{"formula": "orthorhombic ordered InP0.2As0.4Sb0.4", "sg": "Imm2", "case": "+1.2% shear strain between [100] and [001]", "xc": "DFT-PBEsol", "computed VBM–CBM gap [eV]": 0.0}
{"formula": "rhombohedral Ag3WO3F3", "sg": "R3", "xc": "hybrid DFT (HSE06)", "minimum optical phonon frequency ω_min at the Γ point (imaginary modes negative) [cm-1]": 30.39}
{"formula": "triclinic WTeCl4", "sg": "P-1", "xc": "DD-r²SCANH", "computed VBM–CBM gap [eV]": 1.7}
{"formula": "monoclinic Al3Te2Se", "sg": "C2/m", "xc": "DFT-PBEsol", "volume per atom [Å^3/atom]": 23}
{"formula": "Mg3Co2Ga", "sg": "P4/mmm", "xc": "DFT-PBEsol", "mean density of states in a window of roughly ±0.2 eV centred on E_F [states/eV per atom]": 1.075, "degree of spin polarisation around E_F [%]": -64.36, "G_VRH [GPa]": 35.76, "isotropic Young's modulus in the Voigt–Reuss–Hill (VRH) scheme [GPa]": 92.26, "elastic stiffness c11 [GPa]": 101.0, "elastic stiffness c12 [GPa]": 67.70}
{"formula": "Hf2Ti3Ir", "sg": "R-3m", "xc": "DFT-PBEsol", "computed VBM–CBM gap [eV]": 0.0}
{"formula": "CsBrF2", "sg": "R-3m", "case": "-0.75% biaxial strain in the (0001) plane", "xc": "MACE-MPA-0 (machine-learned potential)", "volume per atom [Å^3/atom]": 25}
{"formula": "cubic ErCu4Zn", "sg": "F-43m", "xc": "hybrid DFT (HSE06)", "volume per atom [Å^3/atom]": 15}
{"formula": "monoclinic CaTl2Br4", "sg": "C2/m", "xc": "SevenNet-l3i5 (machine-learned potential)", "volume per atom [Å^3/atom]": 36}
{"formula": "KSrRhH6", "sg": "F-43m", "case": "+2% biaxial strain in the (110) plane", "xc": "DFT-PBEsol", "strain energy [meV per atom]": 2.058, "average in-plane stress (tensile positive) [GPa]": 1.288}
{"formula": "tetragonal BaAg2Ge2", "sg": "I4/mmm", "xc": "DFT (r2SCAN)", "remark": "without LO-TO splitting", "highest optical phonon frequency at Γ [cm-1]": 191}
{"formula": "Hf2Ti2N4SO", "sg": "Amm2", "xc": "WC", "remark": "doubtful: it includes the strain energy of another functional's geometry", "formation enthalpy [eV atom⁻¹]": -1.7}